Simulation summary

Task: estimate the DFT (PBE) result for the (100) surface of Zn6SeTe5 in C2 (19.1 Å film).
Answer: calculated minimum direct band gap 1.494 eV

Task: estimate the r2SCAN meta-GGA result for wurtzite silicon carbide(10-10) (8.0 Å film, hydrogen-capped).
Answer: calculated minimum direct band gap 3.604 eV
Experiment gives bulk SiC (3C, F-43m) a smallest direct gap of 5.8 eV (X5v-X1c critical point transition, assigned with band calculation, reflectivity).